Calculations on KCdAs [P63/mmc] with r²SCAN+rVV10 yield a bulk modulus of 31 GPa.

With r²SCAN+rVV10, we obtain for potassium fluorogermanate (K2GeF6) [P-3m1] a bulk modulus of 39 GPa.